a Pd2NiSn4(11-20) slab (space group #166) (t_film = 10.5 Å) was studied in HSE06 (remark: doubtful: it includes the strain energy of another functional's geometry), where its surface energy equals 0.93 J/m2.

a Hf2AsP(11-20) slab (space group #160) (t_film = 7.3 Å) was studied in r²SCAN+SOC (remark: doubtful: it includes the strain energy of another functional's geometry), where its surface energy equals 1.82 J/m2.